First-principles data

According to DFT (PBEsol), orthorhombic NiSi (Pnma) ((001) plane strained biaxially by -1.6%) has a density of states within about 0.2 eV of the Fermi level of 0.280 states/eV per atom, an energy relative to the unstrained cell of 6.089 meV/atom and a mean in-plane stress, positive in tension of -5.011 GPa.